{"compound": "YNiRh4", "space_group": "Cmmm", "method": "PBEsol", "average distance d_avg from Rh to the 6 nearest atoms [angstrom]": 2.568}
{"compound": "RhAsSe3", "space_group": "C2/m", "method": "rev-vdW-DF2", "average distance d_avg from Rh to the 6 nearest atoms [angstrom]": 2.490}